Calculated properties

Calculations on RbAuCl3 [C2/m] with r2SCAN, averaged at 300 K yield a ⟨mh*⟩ of 0.56 m_0. When CuBr (F-43m) is measured, the hole mass is 1.4 m_e. With r2SCAN+rVV10, averaged at 300 K, we obtain for CuBr-IV a ⟨mh*⟩ of 1.51 m_0. Calculations on Zn2SeCl2 [C2, No. 5] with r2SCAN+rVV10, averaged at 300 K yield a ⟨mh*⟩ of 0.88 m_0. With a calculation of effective masses (r2SCAN on HSE06's structure, without spin-orbit coupling), we obtain for In2BaPoO6 [R3, No. 146] a ⟨mh*⟩ of 3.32 m_0, a m*_DOS,e of 2.07 m_0, an electron effective mass in the lightest direction of 0.68 m_0, an electron effective mass in the heaviest direction of 3.06 m_0, an energy separation to the next conduction band at the CBM of 1.55 eV and a density of states effective mass of holes mdh of 15.38 m_0.